## WRu2 (Cmcm, #63)
r2SCAN meta-GGA results
average volume per atom: 14 Å3/atom

## BaN4 (Pnma, #62)
r2SCAN meta-GGA results
average volume per atom: 19 Å3/atom